Simulation summary

When the coherent twin boundary on (111) in cubic gallium arsenide (F-43m) (rotation twin, 2% biaxial tensile strain in the plane) is calculated with PBEsol on r2SCAN geometries (remark: not checked against measurements), the planar fault energy is 30.0 mJ/m².
When CF3COOH adsorbed on OH-terminated 4H-SiC(0001), with one OH on each top Si atom (undissociated, 1.02 molecules/nm²) is calculated with r2SCAN+rVV10 (remark: an idealized termination), the slab deformation energy is 0.19 eV, the molecular deformation energy on adsorption is 0.07 eV, the interaction energy of the deformed adsorbate and surface is -0.98 eV and the nonlocal vdW term of the adsorption energy is -0.22 eV.
We ran B2GP-PLYP-D3(BJ)//ωB97X-D3(BJ) on the gas-phase dissociative electron attachment e⁻ + WOS → WO⁻ + S (remark: not checked against measurements; a ground state's spin is unsure) and found that its thermodynamic energy threshold E_thr at 0 K is 4.10 eV.
We ran DFT-r2SCAN on a N–Ti defect pair (N_i–Ti_Hf) in baddeleyite-type hafnium oxide (defect charge +1, C1 point symmetry) and found that its mean N–O distance (defect N to 2 O neighbours) is 1.453 Å and its total spin magnetic moment is 0 μ_B.
When the band of the O-H stretch of hydrogen-bonded OH bonded to Si (the higher in wavenumber of 2 such; one mode per cell) at the reacting site before the step O-Hf(C5H5)(NMe2)2* → O-HfH(C5H5)(NMe2)* + MeN=CH2 (earlier: HfCp(NMe2)3 binds at O-H and loses NMe2 as HNMe2) on α-cristobalite SiO2(101) slab bearing 4.9 single silanols (≡Si-OH) per square nanometer of surface (cell area 1.6 nm²) is calculated with r2SCAN+rVV10 (remark: not checked against measurements), the IR intensity per cell from the dynamic dipole normal to the surface is 17 km/mol.
We ran DFT-PBEsol on Mg at the (11-21)[1-100] symmetric tilt grain boundary in hcp Ru (one solute atom per 0.84 nm²) (remark: only its sign in r2SCAN was checked against measurements) and found that its change in ideal work of separation per segregant atom, Rice-Wang thermodynamic model, segregant at its most favourable site on either fracture surface (negative if embrittling) is -1.96 eV.
When single W atom on freestanding pristine monolayer 1H-WS2 is calculated with RPBE on r2SCAN+rVV10 geometries (remark: the same calculation in r2SCAN+rVV10 missed its lab check; a lower state that displaces an atom of the sheet isn't counted), the binding energy at the most stable site, relative to the free atom (positive = bound) is 1.12 eV.
We ran r2SCAN+rVV10 on the reaction C5H9O2* + H2 → tBuCOOH + H* at a full inhibitor layer of pivalic acid (bound by tBuCOOH + NH2* → C5H9O2* + NH3; 3.4 per nm²) on a-Si3N4 with 4.3 NH2/nm² and 4.3 NH/nm² (1.16 nm² supercell) (remark: its edge-sharing tetrahedra may be unusually reactive; one patch of a glass that a learned potential made; the slab has a lower form) and found that its d_H-Si (new bond, product state) is 1.48 Å.
When a vacancy–Mg defect pair (V_O–Mg_Ga) in β-gallium oxide (C2/m) (charge +1, on the O site with 4 Ga at 1.87 to 2.08 Å and the Ga site with 6 O at 1.94 to 2.08 Å, atom: O with 2 Ga at 1.81 Å and 1 Mg at 1.91 Å, 1.9 Å from the defect) is calculated with PBEsol ΔSCF on r2SCAN geometries (remark: such values missed their lab check), the oxygen 1s core-electron binding energy minus its value at the same site in the defect-free lattice is -0.23 eV and the O 1s XPS chemical shift vs. the mean of all oxygen sites in the defect-free crystal is -0.12 eV.
We ran ωB97M-V/SMD//B3LYP-D4 on OH⁻-mediated Ge–Si bond scission in the SiGe model cluster Ge(OH)3-SiH3 in water (3 extra explicit H2O, [etchant] = 1 M, associative pathway) (remark: this method missed its lab check) and found that its ΔE_elec of the product complex vs. separated reactants is -81.1 kJ/mol.
When Hf0.5Zr0.5O2:(Lu,Ta) in the polar Pca2₁ phase, on 6.25% and 6.25% of cation sites respectively (zero stress, single Hf14Zr14Lu2Ta2O64 SQS, homogeneous polarization switching via Pbcm, O ions crossing the cation planes) is calculated with r2SCAN+rVV10 (remark: this method missed its lab check; real films switch at far lower fields), the intrinsic coercive field from the maximum slope of the switching path, forward is 16.0 MV/cm and the intrinsic coercive field for backward switching, from the steepest slope of the energy path is 15.9 MV/cm.
We ran harmonic transition-state theory on RPBE//rev-vdW-DF2 on the surface reaction HCOOH_ads → COOH_ads + H_ads on Mo(110) with 10.7 × 10¹⁴ cm⁻² of preadsorbed F (surface cell area 1.12 nm²) (remark: the layer rearranges into a higher form than its reference, and a lower one may exist; the layer has a lower arrangement that the search missed; the barrier may be too high, as the path starts above the reactants' lowest state) and found that its log10 of the forward rate constant in s⁻¹ at 200 °C is 9.6, its log10 of the forward rate constant in s⁻¹ at 300 °C is 10.2, its log10 of the forward rate constant in s⁻¹ at 400 °C is 10.6 and its 300 °C reverse rate constant per site at unit coverages, log10(k/s⁻¹) is 2.3.
We ran ωB97M-V//ωB97X-D3(BJ) on the gas-phase ion-pair formation e⁻ + AlMe(OEt) → AlMe⁺ + OEt⁻ + e⁻ (remark: not checked against measurements) and found that its thermodynamic energy threshold E_thr at 0 K is 9.35 eV.
We ran r2SCAN + T-matrix and Boltzmann transport on substitutional S (S_Si) in diamond cubic silicon (charge +2, defect conc. 1E20 cm-3, w/o free-carrier scattering) (remark: this method missed its lab check on dopants that give free carriers) and found that its phonon thermal conductivity at 300 K with mean free paths limited to 20 nm by boundary scattering is 15.2 W/m-K, its phonon thermal conductivity at 300 K with mean free paths limited to 100 nm by boundary scattering is 33.6 W/m-K and its phonon thermal conductivity at 300 K with mean free paths limited to 1000 nm by boundary scattering is 64.2 W/m-K.
We ran HSE06 on r2SCAN geometries on a Ga atom (neighbours O at 1.80, 1.87 and 2.09 Å; nearest metal Zn at 3.10 Å; 1.73 Å from the defect) with the most spin in its sphere at an O vacancy (charge +1; the missing O was bonded to 1 In and 2 Ga; nearest metals Ga at 1.7 Å, In at 2.1 Å, Ga at 2.3 Å, Ga at 3.2 Å and Ga at 3.7 Å) in In-Ga-Zn oxide (amorphous, 2:3:1 metal atomic ratio) (remark: a learned potential made the glass; this form is never the stable one in HSE06) and found that its s-like net spin within the atom's PAW radius is 0.136 electrons, its atomic p spin population (PAW sphere) is 0.112 electrons and its atomic d spin population ρ_d within the PAW radius is 0.004 electrons.
We ran r2SCAN+rVV10 on the etch step *RhF2 + *F → RhF3(g) (the Rh is an adatom, and takes F from the terrace) on Rh(111) with 4.0×10¹⁴ F/cm² on its terrace (0.99 nm² surface cell) (remark: not checked against measurements; its electronic state is in doubt; r2SCAN+rVV10's magnetism here may be an artefact) and found that its surface reaction energy before product desorption is 0.27 eV and its ΔE_rxn with the product adsorbed in its lowest-energy form found is 0.08 eV.